Within r2SCAN on HSE06 geometries, Sc on Si's site next to vanadium (V, which isn't a vacancy) on Si's site in 4H-SiC (P63mc) (4H polytype, charge +1, spin 1/2, on the quasi-cubic site of Si and the quasi-cubic site of Si, about C1 symmetry, nucleus: C with 4 Si at 1.88 to 1.90 Å, 2.81 Å from the atom with the most spin, the lower in isotropic coupling's size of 2 such) is found to have a Voronoi spin population of the atom of 0.067 electrons.

gaseous Zr(SH) (name: (sulfanyl)zirconium) was studied in binary-encounter-Bethe (BEB) theory on G0W0 levels//ωB97X-D3(BJ) (remark: not checked against measurements; a ground state's spin is unsure), where its total electron ionization cross section at 8 eV equals 0.774 Å², its total electron ionization cross section at 10 eV equals 2.08 Å², its total electron ionization cross section at 12 eV equals 3.78 Å², its total electron ionization cross section at 15 eV equals 5.96 Å², its total electron ionization cross section at 20 eV equals 8.52 Å² and its total electron ionization cross section at 30 eV equals 11.1 Å².

Within optB88-vdW//rev-vdW-DF2, the reaction RhCp(CO)2* → RhCp(CO)* + CO* on Rh(111) precovered with 5.7 CO per nm² (1.57 nm² cell) (remark: the same calculation in rev-vdW-DF2 missed its lab check on clean surfaces' barriers) is found to have an activation barrier relative to the adsorbed reactant of 0.02 eV and an apparent activation energy relative to the gas-phase reactant of -3.45 eV.

An In atom (bonded to 5 O; 3.75 Å from the defect) at an O vacancy holding two H (charge +2; as one H on metal and a hydroxyl; the missing O was bonded to 2 In and 1 Ga; nearest metals Ga at 1.8 Å, In at 2.3 Å, In at 2.9 Å, In at 3.7 Å and Ga at 3.7 Å) in amorphous In-Ga mixed oxide with a molar In-to-Ga ratio of 1:1 was studied in r2SCAN (remark: not checked against measurements; a learned potential made the glass; without the cell's charged background, about 0.2 eV higher per unit of positive charge; with the core hole its sign may differ), where its initial-state In 1s binding energy relative to the average for indium in the defect-free film equals -0.08 eV and its initial-state In 1s core-level binding energy shift relative to the same atom in the defect-free structure equals 0.03 eV.

an As-vacancy defect near the interface of pseudomorphically strained In0.5Ga0.5As on InP(001) (in the In0.5Ga0.5As, 0.8 Å away from interface 1, site bonded to 1 gallium and 3 indium atoms) was studied in HSE06 (remark: one site in one model; one charge is only metastable; this method missed its lab check; includes rebonding), where its vertical trap level above E_V of In0.5Ga0.5As, charge state +1 → 0 equals 0.97 eV, its Franck-Condon shift in the final state of the +1 → 0 charge transition equals 0.28 eV, its vertical trap level above E_V of In0.5Ga0.5As, charge state 0 → +1 equals 0.46 eV, its Franck-Condon shift in the final state of the 0 → +1 charge transition equals 0.23 eV and its mass-weighted atomic displacement on charge capture or emission, ΔQ (+1/0) equals 6.1 amu^½ Å.

Within r2SCAN, the oxygen vacancy with added hydrogen near the interface between GeO2 and (001) germanium (0.4 angstroms inside the GeO2 (amorphous) from interface 1) (remark: one site in one model; the passivant doesn't stay bonded at the defect; this method missed its lab check) is found to have a relaxed O-H bond length, charge -1 of 0.982 angstrom, a harmonic wavenumber of the O-H stretching vibration for charge state -1 of 3384 cm⁻¹, an anharmonic ν(O-H), q = -1 of 3088 cm⁻¹, a harmonic O–D stretching frequency, charge state -1 of 2464 cm⁻¹ and an anharmonic O-D stretching frequency, charge state -1 of 2309 cm⁻¹.

A zinc dopant on an aluminum site complexed with a calcium dopant on an aluminum site in corundum (alumina) (charge -1, spin 1/2, about C1 symmetry, nucleus: O with 4 Al at 1.85 to 1.98 Å, 2.58 Å from the atom with the most spin) was studied in HSE06, where its ¹⁷O hyperfine coupling (A_xx + A_yy + A_zz)/3 equals -4.06 MHz, its anisotropic ¹⁷O hyperfine coupling constant b (A∥ = a + 2b) equals -4.88 MHz, its ¹⁷O C_Q equals 2.22 MHz, its quadrupolar asymmetry parameter η_Q equals 0.57, its Voronoi spin population of the atom equals 0.026 electrons and its s-orbital spin population in the atom's PAW sphere equals 0.001 electrons.

A tungsten dopant on a silicon site in zincblende GeSi (F-43m) (ordered structure, charge state -1, 1 unpaired electron, free-carrier scattering neglected, defect concentration 1 × 10²⁰ cm⁻³) was studied in r2SCAN + T-matrix and Boltzmann transport (remark: this method missed its lab check on dopants that give free carriers; leaves out scattering by the defect's spin or reorientation; the real, disordered material conducts heat much less well; the force constants are rough; sensitive to a small gap between the defect's levels), where its phonon thermal conductivity at 300 K with mean free paths limited to 20 nm by boundary scattering equals 7.06 W m-1 K-1, its phonon thermal conductivity at 300 K with mean free paths limited to 100 nm by boundary scattering equals 12.9 W m-1 K-1 and its phonon thermal conductivity at 300 K with mean free paths limited to 1000 nm by boundary scattering equals 19.9 W m-1 K-1.

Within rev-vdW-DF2, the reaction Ti(CH3)2Cp2* → Ti(cyclo[CCHCHCHCH])(CH3)2(Cp)* + H* on Si-terminated C54-TiSi2(111) precovered with 13.2 H per nm² (periodic surface cell of 1.82 square nanometres) (remark: this method missed its lab check on clean surfaces' barriers; the surface itself rearranges; the layer rearranges into a lower form than its reference; the layer has a lower arrangement that the search missed; counts from the reactant's rearranged layer; the top may be too high, as its layer is in a higher form than the reactant's; the search may have missed a lower arrangement of the layer; may include a further rebuilding of the surface) is found to have an activation barrier relative to the adsorbed reactant of 1.65 eV.

Within optB88-vdW//rev-vdW-DF2, adsorbed Mo(C6H6)2 on tetragonal MoSi2(112) (Si termination, 4.8 I/nm² preadsorbed) (periodic surface cell of 1.65 square nanometres) (remark: the same calculation in rev-vdW-DF2 missed its lab check on clean surfaces; includes a transfer of charge that depends on the cell, and is probably overstated) is found to have an adsorption energy (negative values indicate binding) of -1.43 eV and a change in adsorbate binding energy from the clean surface (positive = weakened, negative = strengthened) of -0.28 eV.

Within r2SCAN-D4//ωB97X-D3(BJ), the gas-phase dissociative electron attachment e⁻ + Ni(OH)(hfac) → Ni(hfac) + OH⁻ (hfac: hexafluoroacetylacetonato) (remark: not checked against measurements) is found to have a reaction threshold energy from thermochemistry at 0 K of 1.93 eV.

a shorted capacitor of wurtzite ZnO (0001) between N-ended ZrN(111) electrodes (8 cation planes thick, rock-salt ZrN strained to fit the film, abrupt single-domain model) was studied in RPBE on r2SCAN+rVV10 geometries (remark: the same calculation in HSE06 missed its lab check; carriers spilled into the film in r2SCAN+rVV10, so barriers and fields reflect a pinned band edge, not the interface), where its electron SBH at the interface on the tail side of the polarization vector equals 1.10 eV, its conduction-band offset from the electrode Fermi level (P toward the interface) equals -0.13 eV, its p-type SBH (polarization away from the interface) equals -0.18 eV and its Φ_p (P pointing toward the interface) equals 1.05 eV.

Within harmonic transition-state theory on rev-vdW-DF2, the reaction Cu(CH3N(CH3)CH2C(CH3)O)(dmap)* → Cu(dmap)* + CH3N(CH3)CH2C(CH3)O* on Al/Cu-terminated θ-CuAl2(101) (dmap: 1-dimethylamino-2-propoxide) (remark: this method missed its lab check on barriers) is found to have a log10 of the reverse rate coefficient in s⁻¹ per surface site at 300 °C, for unit coverages of the reacting species of -2.0.

a 8-cation-layer (11-20) free-standing slab of La2O3 in the hexagonal P-3m1 phase (indexed with a = 3.9 Å, b = 3.9 Å, c = 6.1 Å, coverage of 2 H2O per 41 Å² on each surface) was studied in LDA on r2SCAN+rVV10 geometries (remark: not checked against measurements; sensitive to the arrangement of H), where its absolute value of the vacuum-level discontinuity across the film equals 0.01 eV.

Within HISS + one-dimensional multiphonon theory with HSE06 coupling, a hydrogen interstitial complexed with an oxygen dopant on a nitrogen site in β-silicon nitride (P6_3/m) (N site with 3 Si ligands, mean bond length 1.74 Å, net spin moment 0 μB when the charge is -2 and 1 μB when it is -3, metastable geometry at charge -2) (remark: it has rearranged away from the named sites; one charge is never the lowest (negative U); the pair isn't bound at some charges; the repulsion is overstated; such values missed their lab check badly, and real capture can be far faster) is found to have a direct multiphonon electron capture cross-section at 300 K, charge state -2 of 2.4e-23 cm².

A titanium dopant on a hafnium site complexed with an aluminum dopant on a silicon site in zircon-type hafnium silicate (charge +2, spin 3/2, about C1 symmetry, nucleus: Ti with 7 O at 1.93 to 2.30 Å, part of the defect, 4.64 Å from the atom with the most spin) was studied in PBEsol on HSE06 geometries, where its Voronoi spin population of the atom equals -0.032 electrons.